- Mo(110), with half a layer of O in threefold hollows (2×1), surface Mo atom (bonded to O and 10 Mo, and to S of the adsorbate; 1.0 Å below the adsorbate-free surface's top heavy atom) beside intact adsorbed BuSH, coverage 0.89 per nm²: PBEsol ΔSCF on r2SCAN+rVV10 geometries (remark: its lab check passed, but had no case like this; at best metastable, as a reacted form is lower) EB(Mo 3d5/2) (EF = 0, calibrated to one experimental line) 228.04 eV, Mo 3d5/2 binding energy shift relative to the substrate peak 0.15 eV